Calculated properties

r²SCAN run on GeSi5 (010) (Pmn2_1, no. 31), slab thickness 11.6 Å, H-passivated finished: VBM depth below vacuum = 4.82 eV